DFT results

PBEsol run on ScNi6AsP3 (space group P-6m2) finished: density of electronic states g(E) within roughly 0.4 eV on either side of the Fermi level = 0.561 states/eV per atom
r2SCANh run on ScAlN2 (space group P3m1) finished: calculated E_gap = 3.94 eV
HSE06@PBE run on GeBi3SbTe7 (space group P3m1) finished: calculated lowest direct bandgap = 0.765 eV
LDA run on AlB2N2P (space group Cm), uniaxial strain ε = -1% along [001] finished: mean atomic volume = 11.8 Å³ per atom